{"formula": "quartz (silicon(IV) oxide)", "sg": "#154", "case": "Li_{i}, charge 0, spin 1/2, about C1 symmetry, nucleus: Si with 4 O at 1.65 to 1.76 Å, with the most spin", "xc": "HSE06", "remark": "this charge is never the stable one; its structure isn't quite that of the measured centre", "atomic spin population (Voronoi partitioning) [electrons]": 0.517, "l = 0 projected spin population in the atom's PAW sphere [electrons]": 0.108, "integrated p spin density inside the atomic PAW sphere [electrons]": 0.105, "d contribution to the site's PAW-sphere spin magnetisation [electrons]": 0.028}
{"formula": "monoclinic zirconium(IV) oxide", "sg": "#14", "case": "Zr_{i}, charge -1, spin 1/2, about C1 symmetry, nucleus: Zr with 7 O at 2.04 to 2.29 Å, 3.37 Å from the atom with the most spin", "xc": "HSE06", "atomic spin population (Voronoi partitioning) [electrons]": 0.010, "l = 0 projected spin population in the atom's PAW sphere [electrons]": 0.003, "d contribution to the site's PAW-sphere spin magnetisation [electrons]": 0.008}